Simulation summary

DFT (r2SCAN) predicts that an O atom (bonded to 3 In and 1 Zn; 3.57 Å from the defect) (the lower in coupling of 2 such) at an O vacancy (charge +2; the missing O was bonded to 3 In; nearest metals In at 2.0 Å, In at 2.5 Å, In at 3.4 Å, In at 3.5 Å and In at 3.7 Å) in amorphous indium zinc oxide with an atomic In:Zn ratio of 2:1 (remark: such values missed their lab check; a learned potential made the glass) has a nuclear quadrupole coupling constant C_Q of ¹⁷O of 2.54 MHz and an EFG tensor asymmetry of 0.74.
HSE06 on r2SCAN geometries gives an O atom (bonded to 2 Ga and 1 Zn; 3.00 Å from the defect) at an O vacancy with one H 2.1 Å away (charge -1; as H on metal; the missing O was bonded to 3 Ga; the metals nearest to the vacant site are Ga at 1.5 Å, Ga at 1.7 Å, Ga at 2.5 Å, Ga at 3.5 Å and Zn at 3.5 Å) in amorphous gallium zinc oxide with an atomic Ga:Zn ratio of 5:1 (remark: such values missed their lab check; a learned potential made the glass; metals trap two of the electrons) a nuclear quadrupole coupling constant C_Q of ¹⁷O of 2.48 MHz.
DFT (r2SCAN) gives an O atom (bonded to 3 In and 1 Ga; 3.93 Å from the defect) at an O vacancy (charge 0; the missing O was bonded to 3 In; nearest metals In at 1.7 Å, In at 2.0 Å, In at 2.2 Å, In at 3.2 Å and In at 3.3 Å) in amorphous indium gallium oxide with an atomic In:Ga ratio of 2:1 (remark: such values missed their lab check; a learned potential made the glass) a nuclear quadrupole coupling constant C_Q of ¹⁷O of -3.19 MHz and an EFG tensor asymmetry of 0.65.
HSE06 on r2SCAN geometries predicts that an O atom (bonded to 1 In, 1 Ga and 1 Zn; 2.98 Å from the defect) at interstitial H (charge +1; as a hydroxyl; nearest metals Zn at 2.6 Å, In at 2.6 Å, In at 2.7 Å, Zn at 2.9 Å and Ga at 3.2 Å) in amorphous InGaZnO4 generated with a cooling rate of 270 K/ps (remark: such values missed their lab check; a learned potential made the glass; includes a lasting rearrangement of the glass) has a nuclear quadrupole coupling constant C_Q of ¹⁷O of 3.52 MHz.
DFT (r2SCAN) predicts that an O atom (bonded to 2 Ga and 1 Zn at 1.87 to 1.94 Å) in amorphous gallium zinc oxide with an atomic Ga:Zn ratio of 1:1 (defect-free, quenched sample 7) (remark: such values missed their lab check; a learned potential made the glass) has a nuclear quadrupole coupling constant C_Q of ¹⁷O of -3.49 MHz and an EFG tensor asymmetry of 0.78.